Calculated properties

| Formula | Space group | Method | Formation energy [eV per atom] |
|---|---|---|---|
| Sn3ZrS7Se | R3m, no. 160 | r2SCAN | -0.76 |